{"compound": "Ta2WMoSe8", "space_group": "P1", "system": "Sb substituting for Se (site 7 of 8), 1 in 16", "method": "OFR2", "remark": "doubtful: it includes the strain energy of another functional's geometry", "energy of substitution [eV]": 2.11}
{"compound": "YTi₆Sn₄", "space_group": "R3̄m, no. 166", "method": "DFT-LDA", "average DOS within approximately ±0.4 eV of the Fermi level [states/eV per atom]": 1.259}